Computed values

Task: estimate the HSE06 with r²SCAN's spin-orbit shift result for SiH/HfSe2 bilayer.
Answer: calculated lower sheet's gap 1.13 eV and calculated upper sheet's gap 2.91 eV